Simulation summary

## amorphous In-Ga-Zn-O (In:Ga:Zn = 2:3:1), O atom (bonded to 2 In and 1 Ga; 3.32 Å from the defect) at an O vacancy (charge 0; the missing O was bonded to 1 In, 1 Ga and 2 Zn; nearest metals Ga at 1.3 Å, Zn at 1.8 Å, Zn at 1.9 Å, In at 2.4 Å and In at 3.3 Å)
LAK on r2SCAN geometries results
remark: such values missed their lab check; a learned potential made the glass
¹⁷O C_Q: 5.32 MHz

## amorphous ternary oxide containing indium and zinc in a mole ratio of 5 to 1, O atom (bonded to 4 In at 2.16 to 2.40 Å), defect-free, quenched sample 5
r2SCAN results
remark: such values missed their lab check; a learned potential made the glass
¹⁷O C_Q: 2.81 MHz
asymmetry ηQ of the quadrupole coupling tensor: 0.81

## amorphous ternary oxide containing indium and gallium in a mole ratio of 3 to 1, O atom (bonded to 3 In; 2.67 Å from the defect) at an O vacancy with one H 2.6 Å away (charge -1; as H on metal; the missing O was bonded to 3 In; the metals nearest to the vacant site are In at 1.6 Å, In at 2.2 Å, In at 2.5 Å, In at 2.8 Å and Ga at 3.0 Å)
r2SCAN results
remark: such values missed their lab check; a learned potential made the glass; it may ionize in a larger cell; metals trap two of the electrons, and in HSE06 such forms are almost never as stable as charge +1
¹⁷O C_Q: 4.95 MHz
asymmetry ηQ of the quadrupole coupling tensor: 0.34

## amorphous ternary oxide containing gallium and zinc in a mole ratio of 2 to 1, O atom (bonded to 2 Ga and 1 Zn; 3.01 Å from the defect) at an O vacancy with one H 2.6 Å away (charge -1; as H on metal; the missing O was bonded to 3 Ga; the metals nearest to the vacant site are Ga at 1.4 Å, Ga at 1.6 Å, Ga at 2.2 Å, Ga at 3.4 Å and Zn at 3.4 Å)
LAK on r2SCAN geometries results
remark: such values missed their lab check; a learned potential made the glass; metals trap two of the electrons
¹⁷O C_Q: 5.42 MHz

## amorphous ternary oxide containing indium and gallium in a mole ratio of 2 to 1, O atom (bonded to 2 In and 1 Ga; 3.12 Å from the defect) at interstitial H (charge -1; as H on metal; nearest metals In at 1.9 Å, In at 2.3 Å, Ga at 3.0 Å, Ga at 3.1 Å and In at 3.2 Å)
HSE06 on r2SCAN geometries results
remark: such values missed their lab check; a learned potential made the glass; usually not the lowest form at this charge
¹⁷O C_Q: 5.17 MHz

## amorphous ternary oxide containing indium and zinc in a mole ratio of 2 to 1, O atom (bonded to 3 In and 1 Zn at 2.04 to 2.28 Å) (the lower in coupling of 2 such), defect-free, quenched sample 7
HSE06 on r2SCAN geometries results
remark: such values missed their lab check; a learned potential made the glass
¹⁷O C_Q: -1.50 MHz

## amorphous ternary oxide containing indium and gallium in a mole ratio of 1 to 2, O atom (bonded to 1 In and 2 Ga; 3.32 Å from the defect) at an O vacancy (charge +2; the missing O was bonded to 3 Ga; nearest metals Ga at 2.2 Å, Ga at 2.6 Å, Ga at 2.6 Å, Ga at 3.1 Å and Ga at 3.2 Å)
LAK on r2SCAN geometries results
remark: such values missed their lab check; a learned potential made the glass; includes a lasting rearrangement of the glass
¹⁷O C_Q: 4.87 MHz

## amorphous ternary oxide containing indium and zinc in a mole ratio of 1 to 2, O atom (bonded to 4 Zn; 3.14 Å from the defect) at an O vacancy (charge 0; the missing O was bonded to 1 In and 2 Zn; nearest metals Zn at 1.6 Å, Zn at 1.6 Å, In at 1.9 Å, Zn at 3.3 Å and Zn at 3.4 Å)
LAK on r2SCAN geometries results
remark: such values missed their lab check; a learned potential made the glass
¹⁷O C_Q: 2.27 MHz